Computed values

crystal, space group, system, theory, result
sudovikovite (platinum diselenide), -, "beryllium-for-platinum substitution (Be_Pt), substitution level 1/9", r²SCAN+D3(BJ), electronic DOS in a window of about ±0.4 eV centered on the Fermi energy 0.234 states/eV per atom
RhCoP, "P4/nmm, no. 129", "neutral antisite phosphorus on the cobalt sublattice (P_Co), simulation box of 24 atoms", LDA, electronic DOS in a window of about ±0.4 eV centered on the Fermi energy 0.559 states/eV per atom
ScRhIn5, "P4/mmm, no. 123", -, r²SCAN, electronic DOS in a window of about ±0.4 eV centered on the Fermi energy 0.327 states/eV per atom
Ba3Mg3CdAu4, "Cm, no. 8", -, GGA-PBEsol, electronic DOS in a window of about ±0.4 eV centered on the Fermi energy 0.542 states/eV per atom; mixing enthalpy with respect to Immm Ba3Mg4Au4 and Immm Ba3Cd4Au4 -5.856 meV/atom